Simulation summary

[NbO(NH₃)(OH)₃(H₂O)](aq) (distorted O_h, singlet) → [NbO(NH₃)(OH)₃](aq) (TBP, singlet), stoichiometry completed with H₂O(l); ωB97M-V/SMD//B3LYP-D4 with no outer waters (remark: not checked against measurements); Gibbs energy change under standard-state conditions at 25 °C: 2.0 kJ/mol
aqueous conversion of [La(OH)2(H2O)5]⁺ (distorted pentagonal bipyramidal, singlet) to [La(OH)2(H2O)3]⁺ (square pyramidal, singlet), stoichiometry completed with H₂O(l); r²SCAN-D4/SMD//B3LYP-D4 with no outer waters (remark: not checked against measurements); Gibbs energy change under standard-state conditions at 25 °C: -7.2 kJ/mol
aqueous conversion of [Ru(NH2OH)(OH)(H2O)4]²⁺ (octahedral, doublet, ligand bound by 1 amine N, protonated at O on N) to [Ru(NH2OH)(OH)(H2O)4]²⁺ (octahedral, doublet, ligand bound by 1 O on N, protonated at amine N), ligand, in any protonation state: hydroxylamine; LC-ωPBE-D3(BJ)/SMD//B3LYP-D4 with no outer waters (remark: not checked against measurements); Gibbs energy change under standard-state conditions at 25 °C: 7.3 kJ/mol
aqueous conversion of [Co(C3H4N2)(OH)(H2O)4]⁺ (octahedral, quartet, ligand bound by 1 ring N, protonated at ring N) to [Co(C3H3N2)(H2O)5]⁺ (octahedral, quartet, ligand bound by 1 ring N), balanced by liquid water; ligand, in any protonation state: pyrazole; PBE0-D3(BJ)/SMD//B3LYP-D4 with no outer waters (remark: not checked against measurements); Gibbs energy change under standard-state conditions at 25 °C: 5.2 kJ/mol
the aqueous conversion of [MoF6(H2O)] (capped trigonal prismatic, singlet) to [MoF6(H2O)2] (dodecahedral, singlet), balanced by liquid water; ωB97M-V/SMD//B3LYP-D4 with no outer waters (remark: not checked against measurements); Gibbs energy change under standard-state conditions at 25 °C: 19.4 kJ/mol
aqueous conversion of [Ca(C6H4O2)(H2O)6] (capped octahedral, singlet, ligand bound by 1 phenolic O) to [Ca(C6H4O2)(H2O)7] (square antiprismatic, singlet, ligand bound by 1 phenolic O), balanced by liquid water; ligand, in any protonation state: catecholate; ωB97M-V/SMD//B3LYP-D4 with no outer waters (remark: not checked against measurements); Gibbs energy change under standard-state conditions at 25 °C: 5.5 kJ/mol
aqueous conversion of [In(NO3)(H2O)5]²⁺ (octahedral, singlet, ligand bound by 1 O) to [In(NO3)(H2O)6]²⁺ (capped trigonal prismatic, singlet, ligand bound by 1 O), balanced by liquid water; ligand, in any protonation state: nitrate; ωB97M-V/SMD//B3LYP-D4 with no outer waters (remark: not checked against measurements); Gibbs energy change under standard-state conditions at 25 °C: 8.6 kJ/mol
the aqueous conversion of [Mn(C2H2N3)(H2O)5]⁺ (octahedral, sextet, ligand bound by 1 ring N) to [Mn(C2H3N3)(OH)(H2O)3]⁺ (trigonal bipyramidal, sextet, ligand bound by 1 ring N, protonated at ring N), balanced by liquid water; ligand, in any protonation state: 1,2,4-triazole; ωB97M-V/SMD//B3LYP-D4 with no outer waters (remark: not checked against measurements); Gibbs energy change under standard-state conditions at 25 °C: 28.4 kJ/mol
the aqueous conversion of [Zn(C2H3O2)(OH)(H2O)3] (trigonal bipyramidal, singlet, ligand bound by 1 carboxyl O) to [Zn(C2H3O2)(OH)(H2O)] (tetrahedral, singlet, ligand bound by 2 carboxyl O), balanced by liquid water; ligand, in any protonation state: acetate; LC-ωPBE-D3(BJ)/SMD//B3LYP-D4 with no outer waters (remark: not checked against measurements); Gibbs energy change under standard-state conditions at 25 °C: -1.3 kJ/mol
aqueous conversion of [MoOF4(H2O)]⁻ (distorted octahedral, doublet) to [MoOF4]⁻ (square pyramidal, doublet), stoichiometry completed with H₂O(l); LC-ωPBE-D3(BJ)/SMD//B3LYP-D4 with no outer waters (remark: not checked against measurements); Gibbs energy change under standard-state conditions at 25 °C: 0.7 kJ/mol
the aqueous conversion of [Fe(C4H5NO4)(H2O)3]⁺ (octahedral, sextet, ligand bound by 1 amine N and 2 carboxyl O) to [Fe(C4H6NO4)(OH)(H2O)2]⁺ (octahedral, sextet, ligand bound by 1 amine N and 2 carboxyl O, protonated at carboxyl O), balanced by liquid water; ligand, in any protonation state: L-aspartate; PBE0-D3(BJ)/SMD//B3LYP-D4 with no outer waters (remark: not checked against measurements); Gibbs energy change under standard-state conditions at 25 °C: 13.5 kJ/mol
aqueous conversion of [Hf(HO2)(OH)3(H2O)2] (distorted pentagonal bipyramidal, singlet, ligand bound by 1 O and 1 OH, protonated at coordinated O) to [Hf(O2)(OH)2(H2O)3] (pentagonal bipyramidal, singlet, ligand bound by 2 O), balanced by liquid water; ligand, in any protonation state: peroxide; LC-ωPBE-D3(BJ)/SMD//B3LYP-D4 with no outer waters (remark: not checked against measurements); Gibbs energy change under standard-state conditions at 25 °C: -3.7 kJ/mol
aqueous conversion of [VCl2(OH)(H2O)3] (octahedral, triplet) to [VCl2(OH)(H2O)2] (trigonal bipyramidal, triplet), stoichiometry completed with H₂O(l); r²SCAN-D4/SMD//B3LYP-D4 with no outer waters (remark: not checked against measurements); Gibbs energy change under standard-state conditions at 25 °C: 11.0 kJ/mol
aqueous conversion of [Mg(NH2OH)(H2O)5]²⁺ (octahedral, singlet, ligand bound by 1 O on N, protonated at amine N) to [Mg(NH2OH)(H2O)4]²⁺ (trigonal bipyramidal, singlet, ligand bound by 1 O on N, protonated at amine N), balanced by liquid water; ligand, in any protonation state: hydroxylamine; LC-ωPBE-D3(BJ)/SMD//B3LYP-D4 with no outer waters (remark: not checked against measurements); Gibbs energy change under standard-state conditions at 25 °C: 11.3 kJ/mol
aqueous conversion of [Mn(C2H3N3)(H2O)5]²⁺ (octahedral, sextet, ligand bound by 1 ring N, protonated at ring N) to [Mn(C2H3N3)(H2O)4]²⁺ (trigonal bipyramidal, sextet, ligand bound by 1 ring N, protonated at ring N), balanced by liquid water; ligand, in any protonation state: 1,2,4-triazole; PBE0-D3(BJ)/SMD//B3LYP-D4 with no outer waters (remark: not checked against measurements); Gibbs energy change under standard-state conditions at 25 °C: 13.4 kJ/mol
aqueous conversion of [Ce(NH2OH)(H2O)7]³⁺ (dodecahedral, doublet, ligand bound by 1 O on N, protonated at amine N) to [Ce(NH2OH)(H2O)8]³⁺ (capped square antiprismatic, doublet, ligand bound by 1 O on N, protonated at amine N), balanced by liquid water; ligand, in any protonation state: hydroxylamine; r²SCAN-D4/SMD//B3LYP-D4 with no outer waters (remark: not checked against measurements; Ce's f orbital was held fixed, which can move it by several kJ/mol); Gibbs energy change under standard-state conditions at 25 °C: -4.9 kJ/mol
the aqueous conversion of [WO3(C2H4NO2)(OH)]²⁻ (octahedral, singlet, ligand bound by 1 amine N and 1 carboxyl O) to [WO2(C2H4NO2)(OH)3]²⁻ (octahedral, singlet, ligand bound by 1 amine N), balanced by liquid water; ligand, in any protonation state: glycinate; ωB97M-V/SMD//B3LYP-D4 with 12 explicit outer waters and a learned potential's vibrations (remark: not checked against measurements; unsure by about 10 kJ/mol); Gibbs energy change under standard-state conditions at 25 °C: 26.0 kJ/mol
aqueous conversion of [WO(C2H2O3)(OH)2(H2O)] (octahedral, singlet, ligand bound by 1 alcohol O and 1 carboxyl O) to [WO2(C2H3O3)(OH)(H2O)] (octahedral, singlet, ligand bound by 1 alcohol OH and 1 carboxyl O, protonated at coordinated alcohol O), balanced by liquid water; ligand, in any protonation state: glycolate; ωB97M-V/SMD//B3LYP-D4 with 12 explicit outer waters and a learned potential's vibrations (remark: not checked against measurements; unsure by about 10 kJ/mol); Gibbs energy change under standard-state conditions at 25 °C: 4.0 kJ/mol
aqueous conversion of [SiO(H2SiO4)(H3SiO4)(OH)]²⁻ (tetrahedral, singlet, ligand bound by 2 O, protonated at O ×5) to [Si(H2SiO4)2(OH)2]²⁻ (tetrahedral, singlet, ligand bound by 2 O, protonated at O ×4), balanced by liquid water; ligand, in any protonation state: silicate; ωB97M-V/SMD//B3LYP-D4 with 12 explicit outer waters and a learned potential's vibrations (remark: not checked against measurements; unsure by about 10 kJ/mol); Gibbs energy change under standard-state conditions at 25 °C: 5.0 kJ/mol
aqueous conversion of [Sc(C2H5O7P2)(OH)(H2O)3]⁻ (octahedral, singlet, ligand bound by 2 phosphoryl O, protonated at alcohol O and phosphoryl O) to [Sc(C2H5O7P2)(OH)(H2O)4]⁻ (capped trigonal prismatic, singlet, ligand bound by 2 phosphoryl O, protonated at alcohol O and phosphoryl O), balanced by liquid water; ligand, in any protonation state: 1-hydroxyethane-1,1-diphosphonate; ωB97M-V/SMD//B3LYP-D4 with 12 explicit outer waters and a learned potential's vibrations (remark: not checked against measurements; unsure by about 10 kJ/mol); Gibbs energy change under standard-state conditions at 25 °C: 28.0 kJ/mol
conversion of singlet octahedral [Sc(OH)₂(H₂O)₄]⁺ to singlet trigonal bipyramidal [Sc(OH)₂(H₂O)₃]⁺ in aqueous solution, stoichiometry completed with H₂O(l); LC-ωPBE-D3(BJ)/SMD//B3LYP-D4 with no outer waters (remark: not checked against measurements; a structure keeps a stray imaginary mode); Gibbs energy change under standard-state conditions at 25 °C: 8.7 kJ/mol
aqueous conversion of [Cu(NH2OH)2(H2O)4]²⁺ (octahedral, doublet, ligand bound by 1 O on N and 1 amine N, protonated at O on N and amine N) to [Cu(NH2OH)2(H2O)3]²⁺ (square pyramidal, doublet, ligand bound by 2 amine N, protonated at O on N ×2), balanced by liquid water; ligand, in any protonation state: hydroxylamine; LC-ωPBE-D3(BJ)/SMD//B3LYP-D4 with no outer waters (remark: not checked against measurements); Gibbs energy change under standard-state conditions at 25 °C: 0.8 kJ/mol
aqueous conversion of C4H7NO4 (singlet, closed by a hydrogen bond from an acidic OH to another of its oxygens, protonated at amine N and carboxyl O) to C4H7NO4 (singlet, protonated at amine N and carboxyl O), ligand, in any protonation state: L-aspartate; PBE0-D3(BJ)/SMD//B3LYP-D4 with no outer waters (remark: not checked against measurements); Gibbs energy change under standard-state conditions at 25 °C: 12.2 kJ/mol
aqueous conversion of [Zr(HPO4)(OH)3(H2O)2]⁻ (distorted octahedral, singlet, ligand bound by 1 phosphoryl O, protonated at phosphoryl O) to [Zr(H2PO4)(OH)4(H2O)]⁻ (octahedral, singlet, ligand bound by 1 phosphoryl O, protonated at phosphoryl O ×2), balanced by liquid water; ligand, in any protonation state: phosphate; r²SCAN-D4/SMD//B3LYP-D4 with no outer waters (remark: not checked against measurements); Gibbs energy change under standard-state conditions at 25 °C: 9.8 kJ/mol